* 1T-HfSe₂ (P3̄m1), ε_[0001] = +1%, uniaxial: r²SCAN+D3(BJ) (remark: doubtful: two programs disagree under rev-vdW-DF2) computed electronic band gap 0.8 eV; vs measured: unstrained HfSe2 (P-3m1): band gap = 1.1 eV